First-principles data

| Crystal | Space group | measured | Functional | Bulk modulus [GPa] |
|---|---|---|---|---|
| ordered GaP0.8As0.2 | #44 | - | DFT (PBE) | 73 |
| Fe3MnNi2B6 | #38 | - | MACE-MPA-0 (machine-learned potential) | 218 |
| MgO | Fm-3m | bulk modulus = 163 GPa (periclase, adiabatic) | DFT (PBEsol) | 161 |
| Ga3Al2N2Sb3 | Imm2 | - | PBE+D3 | 72 |